DFT results

F at the (11-23)[1-100] symmetric tilt grain boundary in hcp Ru, 1.21 solute atoms per nm² by RPBE (remark: the same calculation in r2SCAN missed its lab check) -> segregation energy from its most stable site in bulk Ru (negative if bound) (most stable site) -1.96 eV
interphase-boundary diffusion of C along coincidence-matched Ru(0001)/Ti-terminated TiN(111), matched at 16:13 surface cells, rotated by 13.9°, TiN strained by 0.3% and 0.3% by RPBE (remark: the same calculation in r2SCAN missed its lab check; an idealized interface) -> segregation energy from its most stable site in bulk Ru (negative if bound) -1.81 eV
H diffusion along the coincidence interface of Ru(0001) with N-terminated wurtzite AlN(000-1), matched at 4:3 surface cells, rotated by 30°, AlN strained by 0.5% and 0.5% by r2SCAN (remark: this method missed its lab check; an idealized interface) -> segregation energy from its most stable site in bulk Ru (negative if bound) -0.07 eV
O diffusion along the coincidence interface of Ru(0001) with Si-terminated 3C-SiC(111), matched at 4:3 surface cells, rotated by 30°, SiC strained by 1.4% and 1.4% by PBEsol (remark: the same calculation in r2SCAN missed its lab check; an idealized interface) -> segregation energy from its most stable site in bulk Ru (negative if bound) -2.62 eV